DFT results

anatase TiO$_2$:Si (4 Si_Ti per 8 f.u.), one SQS supercell relaxed to zero stress, P2221 symmetry by DD-PBE0 on r2SCAN+rVV10 geometries (remark: not checked against measurements) => theoretical E$_g$ 3.70 eV
layered hexagonal phase of GaN with a boron cation fraction of 4.17%, constrained to stay flat, on a wurtzite-phase (0001) template at 0% epitaxial strain, single quasirandom Ga$_{46}$B$_2$N$_{48}$ supercell by r2SCAN+rVV10 (remark: the same calculation in HSE06 missed its lab check) => theoretical E$_g$ (counting any defect levels) 2.59 eV
rock-salt AlN doped with 16.7 at.% Y (cation basis), fully relaxed, single Al$_{40}$Y$_8$N$_{48}$ SQS by r²SCAN (remark: the same calculation in HSE06 missed its lab check) => theoretical E$_g$ (counting any defect levels) 2.58 eV
Y-substituted Pbca Hf$_{0.5}$Zr$_{0.5}$O$_2$ (antipolar orthorhombic), Y/(all cations) = 6.25%, compensating O vacancy site fraction = 1.56%, in-plane lattice fixed to the polar phase's (001) plane at +2% biaxial strain, most stable orientation of this phase, one Hf$_{15}$Zr$_{15}$Y$_2$O$_{63}$ special quasirandom structure by PBEsol (remark: not checked against measurements) => theoretical E$_g$ (counting any defect levels) 3.56 eV
wurtzite AlN with Be on 4.17% of the cation sites and Hf on 4.17% of the cation sites, stress-free, one quasi-random Al44Be2Hf2N48 cell by r²SCAN (remark: the same calculation in HSE06 missed its lab check) => theoretical E$_g$ (counting any defect levels) 4.55 eV
antipolar orthorhombic (Pbca) Hf0.5Zr0.5O2 with La on 3.12% of the cation sites, Al on 3.12% of the cation sites and compensating vacancies on 1.56% of the O sites, stress-free, one quasi-random Hf15Zr15LaAlO63 cell by HSE06 on r2SCAN+rVV10 geometries (remark: not checked against measurements) => theoretical E$_g$ (counting any defect levels) 5.33 eV
Si-doped monoclinic HfO$_2$ (P21/c) with 6.25% of cation sites substituted, in-plane lattice fixed to the polar phase's (111) plane at +1% biaxial strain, most stable orientation of this phase, one Hf$_{30}$Si$_2$O$_{64}$ special quasirandom structure by HSE06 on r2SCAN+rVV10 geometries (remark: not checked against measurements; the monoclinic phase is strongly distorted) => theoretical E$_g$ (counting any defect levels) 6.23 eV
rutile-type TiO$_2$ with 1 substitutional Be on the Ti sublattice and 1 vacancy on the O sublattice per 12-formula-unit cell, stress-free P1 structure, lowest-energy arrangement identified by DD-PBE0 on r2SCAN+rVV10 geometries (remark: not checked against measurements) => theoretical E$_g$ 3.40 eV
layered hexagonal phase of GaN containing calcium at 4.17% and tantalum at 2.08% of the cation sites, constrained to stay flat, fully relaxed, single Ga$_{45}$Ca$_2$TaN$_{48}$ SQS by PBEsol (remark: the same calculation in HSE06 missed its lab check) => theoretical E$_g$ (counting any defect levels) 1.32 eV
Ti-doped monoclinic HfO$_2$ (P21/c) with 18.8% of cation sites substituted, fully relaxed, single Hf$_{26}$Ti$_6$O$_{64}$ SQS by HSE06 on r2SCAN+rVV10 geometries (remark: not checked against measurements) => theoretical E$_g$ (counting any defect levels) 4.50 eV
HfO$_2$ with tantalum on 12.5% of its cation sites and charge-compensating vacancies on 3.12% of its cation sites, in the polar orthorhombic Pca2_1 phase, fully relaxed, single Hf$_{27}$Ta$_4$O$_{64}$ SQS by PBEsol (remark: not checked against measurements) => theoretical E$_g$ (counting any defect levels) 3.54 eV
rutile TiO2 with 1 Sc for Ti and 1 Sb for Ti in 8 formula units, lowest arrangement found, stress-free, space group C2/m by r2SCAN+rVV10 (remark: not checked against measurements) => theoretical E$_g$ 2.43 eV
8-layer WSe$_2$ with AbA BcB CaC AbA BcB CaC AbA BcB stacking, stacking notation starts at the bottom, capitals mark anions by optB86b-vdW (remark: not checked against measurements) => theoretical E$_g$ 0.90 eV
tetragonal (P42/nmc) Hf0.5Zr0.5O2 with Ge on 6.25% of the cation sites, clamped to the polar phase's (001) plane at -3% biaxial strain, in its own lowest orientation, one quasi-random Hf15Zr15Ge2O64 cell by LDA (remark: not checked against measurements; the tetragonal cell is distorted, and is tetragonal only on average) => theoretical E$_g$ (counting any defect levels) 4.14 eV
Ba-alloyed SrTiO$_3$ perovskite with 4 Ba on the Sr sublattice per 8 formula units, one quasi-random cell, (111) film at +2% biaxial strain, space group Cc by LDA (remark: not checked against measurements; for one orientation of the dopants) => theoretical E$_g$ 2.07 eV
monoclinic (P21/c) ZrO2 with Zn on 6.25% of the cation sites and compensating vacancies on 3.12% of the O sites, stress-free, one quasi-random Zr30Zn2O62 cell by LDA (remark: not checked against measurements) => theoretical E$_g$ (counting any defect levels) 3.39 eV
vacancy-compensated Si-doped AlN in the layered hexagonal phase, kept flat, with 18.8% Si and 6.25% vacancies per cation site, fully relaxed, single Al$_{36}$Si$_9$N$_{48}$ SQS by HSE06 on r2SCAN+rVV10 geometries (remark: this method missed its lab check) => theoretical E$_g$ (counting any defect levels) 4.27 eV
oxygen-deficient antipolar Pbca HfO$_2$ with cation fractions of 3.12% La and 3.12% Al compensated by vacancies at 1.56% of the oxygen positions, fully relaxed, single Hf$_{30}$LaAlO$_{63}$ SQS by HSE06 on r2SCAN+rVV10 geometries (remark: not checked against measurements) => theoretical E$_g$ (counting any defect levels) 5.41 eV
P21/c ZrO$_2$ co-doped with 12.5% Al on the cation sublattice and 6.25% F on the anion sublattice, fully relaxed, single Zr$_{28}$Al$_4$O$_{60}$F$_4$ SQS by r2SCAN+rVV10 (remark: not checked against measurements) => theoretical E$_g$ (counting any defect levels) 4.33 eV
polar orthorhombic (Pca21) HfO$_2$ with Ba on 3.12% of the cation sites and compensating vacancies on 1.56% of the O sites, zero external stress, single Hf$_{31}$BaO$_{63}$ SQS cell, concerted ferroelectric switching by O migration across the cation layers via Pbcm by HSE06 on r2SCAN+rVV10 geometries => theoretical E$_g$ (at the transition state) 5.17 eV
titanium-doped HfO$_2$ in the polar Pca2_1 phase, Ti on 6.25% of cation sites, fully relaxed, single Hf$_{30}$Ti$_2$O$_{64}$ SQS by r2SCAN+rVV10 (remark: not checked against measurements) => theoretical E$_g$ (counting any defect levels) 3.38 eV
Pbcn-phase ZrO$_2$ with Sc and Ta substituting 6.25% and 6.25% of the cations, respectively, fully relaxed, single Zr$_{28}$Sc$_2$Ta$_2$O$_{64}$ SQS by HSE06 on r2SCAN+rVV10 geometries (remark: not checked against measurements) => theoretical E$_g$ (counting any defect levels) 5.80 eV
(110)-oriented SrTiO$_3$/CaZrO$_3$ perovskite superlattice, 1 and 1 cation planes in turn, stress-free, space group Ccc2 by HSE06 on r2SCAN+rVV10 geometries (remark: not checked against measurements) => theoretical E$_g$ 4.63 eV
tetragonal P42/nmc Hf$_{0.5}$Zr$_{0.5}$O$_2$ with Sc substituting 6.25% of the cation sites and charge-compensating vacancies on 1.56% of the O sites, in-plane lattice fixed to the polar phase's (111) plane at +1% biaxial strain, most stable orientation of this phase, one Hf$_{15}$Zr$_{15}$Sc$_2$O$_{63}$ special quasirandom structure by LDA (remark: not checked against measurements) => theoretical E$_g$ (counting any defect levels) 4.03 eV